Task: estimate the dielectric-dependent r²SCAN hybrid on r²SCAN geometries result for Si-on-Ga substitution at the As-core perfect 60° dislocation of gallium arsenide GaAs in #216 (Burgers vector 1/2⟨110⟩, line along ⟨110⟩, glide plane (111), core structure: glide set, with a 5/7 ring and a single period, one defect per 16.0 Å of line) (remark: the same calculation in r2SCAN missed its lab check in Si; includes the potential of a charged line, which depends on the cell).
Answer: defect–dislocation binding energy for q = +1, positive for attraction 0.54 eV

Task: estimate the HSE06 result for Tc on Ti's site in rutile TiO2 in P42/mnm (charge 0, spin 3/2, about D2h symmetry, nucleus: O with 2 Ti at 1.95 Å and 1 Tc at 2.00 Å, 2.0 Å from the atom with the most spin, mean of 2 alike).
Answer: ¹⁷O hyperfine coupling (Axx + Ayy + Azz)/3 1.94 MHz, A_dip(¹⁷O) (A∥ = A_iso + 2A_dip) 1.54 MHz, ¹⁷O quadrupole coupling constant -2.94 MHz, asymmetry parameter η 0.67, local spin population from Voronoi analysis 0.064 electrons and s-projected spin magnetization within the atom's PAW sphere -0.001 electrons

Q: What does HSE06-D3(BJ)//r²SCAN+rVV10 give for the etch step (*C)2(*CH)CH + H(g) → (*C)2CH2 + *CH• (H• breaking the C-C dimer bond) on diamond(100)-2×1 with two H per surface dimer, one on each atom (1.01 nm² supercell) (remark: this method missed its lab check on barriers; semilocal DFT tends to lower or remove radicals' barriers)?
A: The barrier height measured from the adsorbed state is 1.61 eV, the ΔETS (relative to the separated reactants) is 1.61 eV, the reverse reaction barrier is 2.26 eV and the highest overall barrier between any state and a later state on the energy profile is 1.61 eV.

Q: What does rev-vdW-DF2 give for the transfer of one nitrogen atom from N2O* to the surface, leaving NO*, on Rh(111) initially covered with 1.9 Cp rings/nm² (supercell area of 1.57 nm²) (remark: this method missed its lab check on clean surfaces' barriers; the clean surface's cell may differ in width)?
A: The coverage-induced shift of the transition-state energy from its clean-surface value, both relative to the gas phase is -0.02 eV.